Calculations on LiY2MgZrN4 (R3m) (spin-orbit: if heavy) with phonons alone in r2SCAN, at 300 K yield a phonon-limited electrical resistivity at 300 K (r2SCAN, including any spin-orbit correction) of 50.56 μΩ-cm and an electron mean free path λ at 300 K (r2SCAN, with any SOC correction) of 5.9 nm. Calculations on Ba3Bi2TeO9 (P-3c1) with r²SCAN yield a net magnetization of 0.00 μ_B/atom.